First-principles data

Within rev-vdW-DF2, the surface dissociation step TiNI₃* + * → TiNI₂* + I* on N/Ti-terminated TiN(100) is found to have a Ti-I bond length in the transition state (breaking bond) of 4.34 angstrom, a modulus of the imaginary harmonic frequency of the transition structure on a rigid slab of 5 cm⁻¹, a net Bader charge on the adsorbate in the activated complex of -1.16 e and a ΔZPE‡ (forward) of 0.00 eV.
the reaction TiI* → Ti* + I* on Si-terminated C54-TiSi2(111) was studied in rev-vdW-DF2, where its Ti-I bond length in the transition state (breaking bond) equals 4.12 angstrom, its modulus of the imaginary harmonic frequency of the transition structure on a rigid slab equals 19 cm⁻¹, its net Bader charge on the adsorbate in the activated complex equals 0.52 e and its ΔZPE‡ (forward) equals -0.01 eV.